Computed values

crystal, symmetry, system, functional, remark, result
NiPt3As8, R-3, -, SevenNet-l3i5 (machine-learned potential), -, shear modulus (Hill average) 46.15 GPa; Young's modulus (Hill average) 124.0 GPa; highest zone-centre vibration of the computed cell 234.5 cm⁻¹; energy of mixing from PtAs2 and NiAs2 in the Pa-3 structure 4.587 meV/atom; Poisson's ratio (Hill average) 0.343; longitudinal speed of sound in a polycrystal 4.505 km/s
AlB2-type ScB2, -, +1.6% (0001) biaxial strain, HSE12s, without LO-TO splitting, top optical phonon 795 cm-1
MoSi2-type Au2Al, I4/mmm, "+1% biaxial strain in the (001) plane, other dimensions held", DFT-LDA, -, lowest optical phonon at the zone centre (negative if imaginary) 101.9 cm⁻¹
Cs2RbTlF4, "P2/m, monoclinic", -, SCAN, -, calculated band gap 4.50 eV